Calculated properties

Compound & Space group & System & Functional & Remark & Result \\
\hline
diamond-cubic Ge & Fd-3m & P on Ge's site next to a vacancy of Ge, at the measured lattice, charge 0, spin 1/2, about Cs symmetry, nucleus: Ge with 4 Ge at 2.44 to 2.49 Å, 5.86 Å from the atom with the most spin, mean of 2 alike & DD-PBE0 on HSE06 geometries & probably depends on the cell's size; sensitive to the k-mesh; rough, as it's sensitive to the k-mesh; the isotropic part lacks core polarization & ⁷³Ge Fermi contact hyperfine interaction -8.28 MHz; anisotropic ⁷³Ge hyperfine coupling constant b (A∥ = a + 2b) -2.08 MHz \\
the reactant complex of the gas-phase ligand exchange WCl5 + Al(C2H5)3 → W(C2H5)Cl4 + Al(C2H5)2Cl & - & doublet & r2SCAN-D4//ωB97X-D3(BJ) & not checked against measurements; strong spin-orbit coupling is left out & H_rel (298 K, separated reactants as zero) -41.7 kJ/mol \\
AlSc & #221 & freestanding (111) thin film (t = 0.68 nm), 7 atomic planes thick, aluminum outermost on each side & PBEsol on rescaled r2SCAN geometries & not checked against measurements & E − E_bulk per atom (0 K, μ of excess atoms set to that of metallic Al) 0.574 eV/atom; surface energy per nominal area at 0 K (excess atoms referenced to Al metal) 1.66 J m⁻² \\
the reaction Hf(NH2)Cl* → Hf(HCl)(NH)* on Hf/N-terminated HfN(100) & - & - & r2SCAN+rVV10//rev-vdW-DF2 & the same calculation in rev-vdW-DF2 missed its lab check & E_a from the adsorbed reactant 3.80 eV \\
gallium nitride & - & Be-vacancy pair (Be_Ga–v_Ga), μ_tot(q = -1) = 3 μB, μ_tot(q = -2) = 2 μB, q = -2 in a metastable atomic configuration & r2SCAN & the spin is unsure; such barriers missed their lab check, and real ones can be far lower & Marcus barrier for electron capture in charge state -1 0.39 eV; non-radiative hole-capture barrier by Marcus theory, starting from charge state -2 0.56 eV \\
Nb(110) with one top-layer Nb atom replaced by Sc & - & - & r2SCAN+rVV10 on rescaled rev-vdW-DF2 geometries & the same calculation in rev-vdW-DF2 missed its lab check on pure metals & Sc_Nb defect formation energy with chemical potentials from solid Sc and solid Nb -0.34 eV; energy of segregation from the corresponding site 4.6 Å deep to this site (negative if favorable) -1.01 eV \\
gas-phase ligand exchange Ti(N(CH3)2)2Cl2 + AlH3 → TiH(N(CH3)2)2Cl + AlH2Cl & - & - & collision-limit rate theory on PW6B95-D3(BJ)//ωB97X-D3(BJ) & not checked against measurements; no saddle was found, and the real rate may be far lower; one step's saddle wasn't found in DFT; the pair may be trapped as a complex & log10 of an upper limit on the rate constant (cm³ molecule⁻¹ s⁻¹) at 100 °C in the high-pressure limit -12.9; log10 of an upper limit on the rate constant (cm³ molecule⁻¹ s⁻¹) at 200 °C in the high-pressure limit -11.9; log10 of an upper limit on the rate constant (cm³ molecule⁻¹ s⁻¹) at 300 °C in the high-pressure limit -11.3; log10 of an upper limit on the rate constant (cm³ molecule⁻¹ s⁻¹) at 400 °C in the high-pressure limit -10.8 \\
amorphous In-Zn oxide (In:Zn = 1:2) & - & O atom (bonded to 1 In and 3 Zn at 1.90 to 2.35 Å), defect-free, quenched sample 5 & HSE06 on r2SCAN geometries & such values missed their lab check; a learned potential made the glass & C_Q(¹⁷O) -1.23 MHz \\